Crystal & System & Theory & Magnetization M [Bohr magnetons per atom] \\
\hline
(10-10)-oriented D019 Fe3Ga surface & 4.4 Å thick film & HSEsol & 2.00 \\